Simulation summary

| Crystal | Case | Functional | Remark | Result |
|---|---|---|---|---|
| α-cristobalite SiO2(101) with 4.9 single silanols per nm² | reaction Al-O-H* + AlMe3 → Al-O-AlMe2* + CH4 (next cycle's ligand exchange; following O-H* + AlMe3 → O-AlMe2* + CH4 and then O-AlMe2* + H2O → O-AlMe(OH)* + CH4 and then O-AlMe(OH)* + H2O → O-Al(OH)2* + CH4; the grafted Al is bonded to one O and one OH of the surface), 1.63 nm² cell | transition-state theory on r2SCAN+rVV10 | this method missed its lab check on barriers; a barrierless path may exist; the reference surface relaxed to a lower form; the starting fragment isn't quite the equation's | log10(k_f/s⁻¹) at 100 °C starting from the adsorbed pre-reaction complex 9.5; log10(k_f/s⁻¹) at 200 °C starting from the adsorbed pre-reaction complex 10.3; log10(k_f/s⁻¹) at 300 °C starting from the adsorbed pre-reaction complex 10.8; log10(k_f/s⁻¹) at 400 °C starting from the adsorbed pre-reaction complex 11.2 |
| H/Ge(111) at a coverage of one H on every top-layer Ge atom | etch step (*Ge)SiF3 → *GeF + SiF2(g) (SiF2 leaving), cell area 1.25 nm² | transition-state theory on HSE06-D3(BJ)//r2SCAN+rVV10 | r2SCAN+rVV10 missed its lab check on barriers; the products lie above the transition state; the saddle may be that of another motion | log₁₀ k at 25 °C (barrier crossing, k in s⁻¹) -32.9; log₁₀ k at 250 °C (barrier crossing, k in s⁻¹) -12.6; log₁₀ k at 600 °C (barrier crossing, k in s⁻¹) -1.8 |